Compound, Symmetry, Method, Cell volume per atom [A^3/atom]
Ca4Au5Ge2, P2/m, r2SCAN, 23